* a single Pd adatom at a B step (with a triangular microfacet) of Ti(0001): transition-state theory on RPBE with PBEsol's prefactor (remark: the same calculation in r2SCAN+rVV10 missed its lab check on barriers; the prefactor is assumed, and may be tenfold off) exchange rate per path for step descent at 25 °C 50000 s⁻¹, exchange rate per path for step descent at 100 °C 1.7e+06 s⁻¹, exchange rate per path for step descent at 250 °C 9.7e+07 s⁻¹, exchange rate per path for step descent at 400 °C 9.1e+08 s⁻¹
* rhombohedral bismuth selenide in R-3m, zirconium substitutional on bismuth: HSE06 + a hydrogenic model with r2SCAN's band mass (remark: spin-orbit coupling matters here, and is left out; less sure for a partly filled d or f shell; this method missed its lab check) E(0/+) - E_VBM 0.84 eV, E_CBM - E(0/+) 0.00 eV
* AlN(10-10) surface with one NH2 on every surface Al atom and one H on every surface N atom, etch step *Al + *NH2 + HCl(g) → *Al-Cl + NH3(g) (HCl turning NH2 into NH3; once the site has reacted with 1 HCl), lateral cell size: 0.93 nm²: RPBE//r2SCAN+rVV10 (remark: not checked against measurements) adsorption energy E_ads before reaction (negative = exothermic) -0.01 eV
* diffusion of the interstitial F along the (112)[1-10] symmetric tilt grain boundary in C11b WSi2: DFT-PBEsol (remark: not checked against measurements) energy barrier to migration along [1-10] 1.63 eV, energy barrier to migration along [11-1] 1.76 eV, migration barrier along the easiest direction, referenced to bulk 1.33 eV, migration barrier in the easiest direction minus the bulk's, plus the segregation energy -2.06 eV
* uncovered (110) surface of SnO2 with the rutile structure, ordered monolayer of the thiol C11H24OS (R-SH → RS* + H*, R = 11-hydroxyundecyl, H* on a surface anion), coverage 2.33 molecules nm⁻², 1 per surface cell: BEEF-vdW on rev-vdW-DF2 geometries (remark: not checked against measurements; sensitive to the slab's thickness) reaction energy per molecule relative to the uncoated surface and gas-phase molecules (negative = favorable) -2.26 eV
* the reaction CH3CH2OH* → CH3CHOH* + H* on Ru(0001) precovered with 1.3 dmbd per nm², 1.59 nm² cell, dmbd: 2,3-dimethylbutadiene: RPBE//rev-vdW-DF2 (remark: not checked against measurements) reaction energy with each species adsorbed separately 0.25 eV
* gaseous Ru(CO)2(tBu-dad)⁺, doublet, cation of: dicarbonyl(1,4-di-tert-butyl-1,4-diazabutadiene)ruthenium: ωB97X-D3(BJ) Ru partial atomic charge (Hirshfeld) 0.36 e, Hirshfeld group charge per coordinated carbonyl 0.01 e, Hirshfeld charge on the 1,4-di-tert-butyl-1,4-diazabutadiene ligand 0.61 e, Hirshfeld atomic spin population of ruthenium 0.99, Hirshfeld spin per CO 0.00, Hirshfeld spin population on the 1,4-di-tert-butyl-1,4-diazabutadiene ligand 0.02
* ordered Ga0.875Al0.125As in F-43m, gold at an interstitial site, chemically ordered alloy, elemental reservoirs (Δμ_i = 0 for all species): rev-vdW-DF2 with HSE06 band edges (remark: a lower state may be missing; not checked against measurements) energy of defect formation with the Fermi level at the gap centre 2.45 eV, favoured charge state with the Fermi energy at the middle of the band gap 1 e